DFT results

single-layer BiOI/Ni(111) interface by r2SCAN+rVV10 with HSE06 band edges (remark: this method failed a lab check: a barrier's change between two contacts, against spectra) → p-SBH 2.618 eV
Ca on amorphous HfO2 by r2SCAN with HSE06 band edges (remark: a learned potential made the glass; doubtful) → p-SBH 4.649 eV